Computed values

Within r2SCAN+rVV10, an unsupported 7-cation-layer HfO2 (010) slab cleaved from the monoclinic P21/c phase (pristine surface) (remark: not checked against measurements) is found to have an interlayer spacing between cation layers 1 and 2 (numbered from the surface, averaged over both faces) of 2.380 Å, an interlayer spacing between cation layers 2 and 3 (numbered from the surface, averaged over both faces) of 2.631 Å and an interlayer spacing between cation layers 3 and 4 (numbered from the surface, averaged over both faces) of 2.583 Å.

an unsupported 5-cation-layer (111) slab cleaved from ferroelectric o-ZrO2 (Pca21) (clean slab at +3% equibiaxial strain, polar axis along [001]) was studied in r2SCAN+rVV10 (remark: not checked against measurements), where its cation-plane spacing d(1–2), numbered inwards from the face at the positive end of the polarisation equals 2.828 Å, its cation-plane spacing d(2–3), numbered inwards from the face at the positive end of the polarisation equals 2.882 Å, its cation-plane spacing d(3–4), numbered inwards from the face at the positive end of the polarisation equals 2.862 Å and its cation-plane spacing d(4–5), numbered inwards from the face at the positive end of the polarisation equals 2.831 Å.

Within r2SCAN+rVV10, an unsupported 8-cation-layer (011) slab cleaved from ferroelectric o-Hf0.5Zr0.5O2 (Pca21) (polar axis c, Hf and Zr in alternate planes, with 1 × (3 O replaced by 2 N) on each face per 37 Å² cell) (remark: not checked against measurements) is found to have a cation-plane spacing d(1–2), numbered inwards from the face at the positive end of the polarisation of 1.624 Å, a cation-plane spacing d(2–3), numbered inwards from the face at the positive end of the polarisation of 1.802 Å, a cation-plane spacing d(3–4), numbered inwards from the face at the positive end of the polarisation of 1.693 Å, a cation-plane spacing d(4–5), numbered inwards from the face at the positive end of the polarisation of 1.845 Å, a cation-plane spacing d(5–6), numbered inwards from the face at the positive end of the polarisation of 1.822 Å and a cation-plane spacing d(6–7), numbered inwards from the face at the positive end of the polarisation of 1.745 Å.